Computed values

r²SCAN gives Sb replacing Si at the coincidence interface between tetragonal MoSi2 (110) and body-centred cubic Ta (110) (most stable site, one solute atom per 1.06 nm², matched at 3:7 surface cells, rotated by 24.7°, Ta strained by 1.4% and -3.1%) (remark: an idealized interface, with no sites tried inside the Ta) a smallest Sb-Mo spacing around the Sb solute of 2.63 Å, a smallest Sb-Si spacing around the Sb solute of 2.67 Å, a smallest Sb-Ta spacing around the Sb solute of 2.73 Å, a q_Bader of the Sb solute of -0.33 e and a Voronoi volume VV of solute Sb of 15.4 Å3.